r²SCAN gives the (211) facet of cubic Tc₂WZr in Fm-3m a surface energy of 3.01 J/m².
r²SCAN+D4 gives the (012) facet of monoclinic C₆O₃N₆ in P2₁ a surface energy of 0.13 J/m².
r²SCAN+rVV10 gives the (211) facet of cubic CaKCl₃ (remark: perhaps lowered by a distortion) a surface energy of 0.36 J/m².
r²SCAN+rVV10 predicts that the (310) facet of cubic Ge₃SiTe₄ in Pm-3m has a surface energy of 0.39 J/m².
r²SCAN gives the (0001) facet of rhombohedral Cu₃RhMg₂ in R-3m a surface energy of 1.42 J/m².
r²SCAN gives the (101) facet of tetragonal BaTe₂ in I4/mcm a surface energy of 0.39 J/m².
r²SCAN+rVV10 gives the (10-10) facet of hexagonal TlSr₃N in P6₃/mmc a surface energy of 0.56 J/m².
r²SCAN gives the (21-34) surface of Al2O3 in R-3 a surface energy of 1.66 J/m². Measurements on Al2O3 (phase not stated) find a mean surface energy of 0.905 J/m² (face).
r²SCAN predicts that the (100) facet of monoclinic K₂NHS₂O₆ in C2/c has a surface energy of 0.17 J/m².
r²SCAN+rVV10 predicts that the (010) facet of orthorhombic Hg₄SeS₃ in Pmn2₁ has a surface energy of 0.31 J/m².
r²SCAN+rVV10 predicts that the (100) facet of monoclinic Li₂B₂O₈H₄ in P2₁/c has a surface energy of 0.31 J/m².
r²SCAN gives the (21-34) facet of rhombohedral MoCa₃O₆ in R-3 a surface energy of 0.95 J/m².
r²SCAN+rVV10 predicts that the (0001) facet of rhombohedral YNa₂KI₆ in R3 has a surface energy of 0.13 J/m².
r²SCAN gives the (11-20) facet of rhombohedral Co₁₇Hf₂ in R-3m a surface energy of 2.38 J/m².
r²SCAN predicts that the (11-1) facet of monoclinic IrBa₃O₆ in C2/m has a surface energy of 0.78 J/m².
r²SCAN gives the (001) facet of paracostibite (CoSbS) (spin-unpolarized) a surface energy of 0.79 J/m².
r²SCAN gives the (100) facet of tetragonal Al₈NiHf₂ in P4/mmm (spin-unpolarized) a surface energy of 1.57 J/m².
r²SCAN predicts that the (10-12) facet of hexagonal Ti₄GeN₃ in P6₃/mmc has a surface energy of 1.91 J/m².
r²SCAN+U gives the (011) facet of orthorhombic Mn₂Mg₁₁O₁₃ in Immm a surface energy of 1.23 J/m².
r²SCAN predicts that the (041) surface of ScMn2B in Cmcm has a surface energy of 1.81 J/m².
r²SCAN gives the (10-10) facet of hexagonal GaV₂N in P6₃/mmc a surface energy of 1.56 J/m².
r²SCAN+rVV10 predicts that the (100) facet of monoclinic SbSiSe in C2/m has a surface energy of 0.17 J/m².
r²SCAN predicts that the (321) facet of cubic Bi₄Cu₃Nd₃ in I-43d (remark: may be polar) has a surface energy of 0.98 J/m².
r²SCAN gives the (120) facet of orthorhombic AlSiCN in Pca2₁ a surface energy of 2.39 J/m².
r²SCAN predicts that the (103) surface of chalcopyrite CdGeAs2 in I-42d has a surface energy of 0.62 J/m².
r²SCAN+rVV10 gives the (101) facet of monoclinic Zn₂HgTe₃ in Cc a surface energy of 0.37 J/m².
r²SCAN predicts that the (110) facet of orthorhombic CoFe₅ in Cmmm has a surface energy of 2.67 J/m².
r²SCAN+rVV10 predicts that the (113) facet of orthorhombic CON₆ in Pnma has a surface energy of 0.14 J/m².
r²SCAN predicts that the (11-1) facet of monoclinic FeSr₃O₆ in P2₁/c has a surface energy of 0.49 J/m².
r²SCAN gives the (310) facet of cubic Ni₄Cu₃NaO₁₂ in Im-3 a surface energy of 1.35 J/m².
r²SCAN gives the (111) facet of orthorhombic Cu₁₃Li₃ in Amm2 a surface energy of 1.31 J/m².
r²SCAN predicts that the (111) facet of monoclinic RuNdSr₂O₆ in Pc has a surface energy of 1.06 J/m².